With r2SCAN, we obtain for MgHgSe2 (space group I-42d) a smallest principal value of the conduction-band effective mass tensor of 0.15 m_0, an effective electron mass m<sub>n</sub>* in the direction of largest mass of 0.15 m_0, a vertical energy gap from the conduction band edge to the next band up of 2.03 eV, a smallest splitting between the lowest and next conduction bands near the conduction band minimum of 1.92 eV, a splitting between the spin-up and spin-down conduction band minima of 0.00 eV and a lowest hole effective mass in any crystal direction of 1.00 m_0. With r²SCAN+rVV10, we obtain for ordered CdTe<sub>0.5</sub>Se<sub>0.5</sub> (space group P-4m2) a smallest principal value of the conduction-band effective mass tensor of 0.10 m_0, an effective electron mass m<sub>n</sub>* in the direction of largest mass of 0.10 m_0, a vertical energy gap from the conduction band edge to the next band up of 2.24 eV, a smallest splitting between the lowest and next conduction bands near the conduction band minimum of 2.16 eV, a splitting between the spin-up and spin-down conduction band minima of 0.00 eV and a lowest hole effective mass in any crystal direction of 0.55 m_0.